Calculated properties

Calculations on Hf0.5Zr0.5O2, tetragonal, S.G. P42/nmc, 12.5% of cation sites occupied by Ce (Hf14Zr14Ce4O64 SQS supercell, one configuration, matched to the polar phase's (001) plane at -2% biaxial strain, own lowest-energy orientation) with r2SCAN+rVV10 (remark: this method missed its lab check) yield an energy relative to the polar Pca21 film of 16.3 meV per formula unit.

With r2SCAN, we obtain for P42/nmc tetragonal Hf0.5Zr0.5O2, Ba on 6.25% of cation sites, compensating O vacancies on 3.12% of O sites (Hf15Zr15Ba2O62 SQS supercell, one configuration, matched to the polar phase's (001) plane at 0% biaxial strain, own lowest-energy orientation) (remark: the same calculation in r2SCAN+rVV10 missed its lab check; the tetragonal cell is distorted, and is tetragonal only on average) an energy relative to the polar Pca21 film of 13.9 meV per formula unit.